formula	space group	system	theory	remark	result
Sb2TeSe5(100) slab	Cmcm, #63	terminated by Sb2TeSe5 over Sb2TeSe5	r²SCAN+rVV10	-	surface energy per unit area 0.21 J/m^2
SnTe0.5As0.5	Fm-3m	random alloy	r²SCAN+rVV10	-	avg. NN spacing (Sn–Te) 3.12 Å; avg. NN spacing (Sn–As) 2.94 Å
Sr2ZrO4	Pbam, #55	interstitial Sr (Sr_i)	r²SCAN with HSE06 band edges	further charges may be stable	(2+/+) defect level above the top of the valence band 4.09 eV; (2+/+) defect level below the bottom of the conduction band 1.02 eV
TiTeSe	P-3m1, #164	random substitutional alloy	r²SCAN+rVV10	-	mean atomic volume 25.0 A^3/atom
Zr3Al2O(111) slab	P4132, #213	terminated by Al over Zr3O and, on the other side, terminated by 3 Al over 3 Zr	r2SCAN	-	average surface energy 1.86 J/m^2; mean tensile surface stress averaged over in-plane directions 1.2 N/m
monoclinic ZrO2	-	Cr in an interstitial position (Cr_i), under the most favorable growth conditions for the defect	r²SCAN with HSE06 band edges	further charges may be stable	midgap formation energy 0.68 eV
Y8P3Te4S(10-11) slab	R-3m, #166	terminated by 2 Y over P2Te2 and, on the other side, terminated by 2 Y over PTe2S	r²SCAN+rVV10	-	average surface energy 1.50 J/m^2; mean tensile surface stress averaged over in-plane directions 0.5 N/m
BaAu2InSn(001) slab	P4/nmm, #129	terminated by half a layer of Ba over In and, on the other side, terminated by half a layer of Ba over Au	r2SCAN	-	average surface energy 0.78 J/m^2; mean tensile surface stress averaged over in-plane directions -0.2 N/m
Ca4GeN4	P21/c	Li on Ca's site, site 4e at 0.42 0.24 0.46	r²SCAN with HSE06 band edges	-	unpaired-electron count n_unp at a net charge of +3 2; unpaired-electron count n_unp at a net charge of 0 1; unpaired-electron count n_unp at a net charge of -1 0.00
Eu3As2S8(01-12) slab	R-3c, #167	terminated by 2 S over Eu, from the bulk band edges	r²SCAN+rVV10	-	VBM depth below vacuum 3.93 eV
RhS2	Pa-3, #205	-	r2SCAN	-	E_form -0.48 eV/atom
Y5Ir2O12	C2/m	neutral Y vacancy, site 4i at 0.31 0 0.67, Y-rich	r2SCAN	-	energy of formation with atoms fixed at their unrelaxed positions 12.62 eV; net moment change 1 Bohr magnetons